Computed values

DFT-r2SCAN gives Mn6SiB2 [#71] an elastic constant (C44) of 160 GPa, an elastic constant (C55) of 116 GPa and an elastic constant (C66) of 142 GPa.